Within r2SCAN meta-GGA, Y₃RhPt₂Sn₃ (P6̄2m, hexagonal) is found to have a real part of the dielectric function at 633 nm of 9.2 and an Im(ε) at 633 nm of 19.

RbAu₂In₂ (C2/m, monoclinic) was studied in r2SCAN meta-GGA, where its real part of the dielectric function at 633 nm equals -7.4 and its Im(ε) at 633 nm equals 11.